MgFe₄P₁₂ [No. 204] was studied in r2SCAN, where its imaginary part of the dielectric constant due to interband transitions at 0.5 eV equals 28, its imaginary part of the dielectric constant due to interband transitions at 0.75 eV equals 14, its imaginary part of the dielectric constant due to interband transitions at 1 eV equals 7.2, its imaginary part of the dielectric constant due to interband transitions at 1.25 eV equals 5.4, its imaginary part of the dielectric constant due to interband transitions at 1.5 eV equals 6.0 and its imaginary part of the dielectric constant due to interband transitions at 2 eV equals 8.6. Within r2SCAN+rVV10, GePSe [Pnna] is found to have a convex hull distance ΔE_hull of 0.0 meV per atom, a cohesive energy of 3.61 eV/atom and a density of 4.14 g/cm3. Within r2SCAN+rVV10, Rb₂KAlP₂ [No. 72] is found to have an energy separation between the two highest valence bands of 0.34 eV. Within r2SCAN, Ir₂HfAl [No. 123] is found to have a partial DOS of Ir 5d states at EF per eV and Ir atom of 0.25, a partial DOS of Hf 5d states at EF per eV and Hf atom of 0.49 and a partial DOS of Al 3p states at EF per eV and Al atom of 0.12. Pd₅CuAu₆ [No. 71] was studied in r2SCAN, where its optical absorption per unit volume of a small spherical particle in water between 400 and 700 nm equals 20 μm²/μm³ and its optical absorption per unit volume of a small spherical particle in water between 700 and 1350 nm equals 5.3 μm²/μm³. Ca₂Pd₃Sn₄ [No. 64] was studied in r2SCAN, where its number of 4d electrons per palladium atom in filled states equals 9.4, its occupied Pd 4d band centre relative to EF equals -3.35 eV, its number of 5s electrons per tin atom in filled states equals 1.5, its occupied Sn 5s band centre relative to EF equals -7.48 eV, its number of 5p electrons per tin atom in filled states equals 3.0 and its occupied Sn 5p band centre relative to EF equals -2.90 eV. Au(SeO₃)Cl [No. 2] was studied in r2SCAN + SOC, where its spin-splitting energy ΔE (VB) equals 0.00 meV, its α (VB spin splitting) equals 0.00 eV Å, its energy separation of the spin-split conduction bands equals 0.00 meV and its conduction-band spin-splitting coefficient α equals 0.00 eV Å. Within r2SCAN, BaCuTe₂S₄ [No. 121] is found to have a heat of formation of -0.63 eV/atom. Er(HSO₄)₃ [No. 14] was studied in r2SCAN, where its energy separation between the two highest valence bands equals 0.00 eV. AgS2 [P2/c] was studied in r2SCAN, where its mean Bader effective charge QB of Ag equals 0.53 e and its mean Bader effective charge QB of S equals -0.26 e. Ti₄PdIn [No. 123] was studied in r2SCAN, where its Vzz(Pd) equals -10.5 ×10²¹ V/m², its palladium electric field gradient (EFG) asymmetry parameter equals 0.00, its absolute value of eQV_zz/h at the palladium nucleus equals 167 MHz, its highest pure quadrupole resonance frequency of palladium equals 50.1 MHz, its Vzz(In) equals -4.00 ×10²¹ V/m² and its indium electric field gradient (EFG) asymmetry parameter equals 0.00. Co₂SnP [No. 59] was studied in r2SCAN (remark: metallic, and in good metals electrons carry most of the heat), where its B/G ratio equals 1.96, its longitudinal speed of sound equals 5.85 km s⁻¹, its transverse speed of sound equals 3.23 km s⁻¹, its average sound velocity equals 3.60 km s⁻¹, its Debye temperature (ΘD) equals 447 K and its lower limit of lattice thermal conductivity equals 1.2 W/mK. C₂₈H₃₂CdN₂O₄P₂S₄ [No. 2] was studied in r2SCAN+rVV10, where its convex hull distance ΔE_hull equals 193 meV per atom, its cohesive energy equals 4.74 eV/atom and its density equals 1.62 g/cm3. Sc3Ni2PdSn3 [P-62m] was studied in r2SCAN, where its shear modulus G equals 55.5 GPa, its Young modulus equals 143 GPa, its lateral contraction ratio ν equals 0.29, its density equals 7.20 g/cm3, its incompressibility K equals 112 GPa and its Ranganathan–Ostoja-Starzewski anisotropy index equals 0.98. CsSrHgF₆ [No. 74] was studied in r2SCAN, where its net magnetic moment μ equals 0.00 μB per atom. Within r2SCAN, α-V₅As₃ is found to have an average Bader volume per V atom of 10.9 Å³ and an average Bader volume per As atom of 18.9 Å³.